DFT results

BiAg4Sr2Sb3 (P-4m2, No. 115), Pb on the Sb site (PbSb) (4-fold site), 1 in 12 by r2SCAN+SOC => DOS near E_F (about ±0.4 eV) 0.234 states/eV per atom
HgNaRbF6 (P312, No. 149), neutral interstitial F (F_i), 27-atom cell, from the pure elements by r2SCAN+D4 => energy of formation -0.27 eV